DFT results

* SrAg2Ga (No. 166): HISS (remark: without LO-TO splitting) highest optical phonon frequency at Γ 167 cm⁻¹
* IF3 (Cmc21): HSE06+D3(BJ) (remark: doubtful: the cell's symmetry or starting geometry may have kept it from a lower structure; without LO-TO splitting) highest optical phonon frequency at Γ 627 cm⁻¹
* WRh (No. 51), +2.4% equibiaxial strain in (010): r2SCAN (remark: without LO-TO splitting) highest optical phonon frequency at Γ 191 cm⁻¹
* Ga2AlN3 (P3m1): r2SCAN (remark: without LO-TO splitting) highest optical phonon frequency at Γ 768 cm⁻¹
* In2Ga2As3Sb (No. 156), -1.6% uniaxial strain parallel to [1-100]: PBEsol (remark: without LO-TO splitting) highest optical phonon frequency at Γ 246 cm⁻¹
* GaNbO4 (C2/m): PBEsol (remark: without LO-TO splitting) highest optical phonon frequency at Γ 909 cm⁻¹
* CaLuSe2 (R-3m): SevenNet-l3i5 (machine-learned potential) (remark: without LO-TO splitting) highest optical phonon frequency at Γ 196 cm⁻¹
* hexagonal Mn3Ge (No. 194), +2.4% equibiaxial strain in (0001): HISS (remark: without LO-TO splitting) highest optical phonon frequency at Γ 229 cm⁻¹